First-principles data

* AuGaS2(11-20) surface [R-3m, No. 166], 7.2 Å slab: hybrid DFT (HSE06) calculated E_g^dir 3.268 eV
* CsTlCu2Cl4(1 0 0) surface [I222, No. 23], 14.7 Å slab: DFT (r2SCAN) average nearest-neighbor distance 2.423 Å, slab thickness d between the centres of the outermost atoms 13.88 Å, shortest interatomic contact 2.109 Å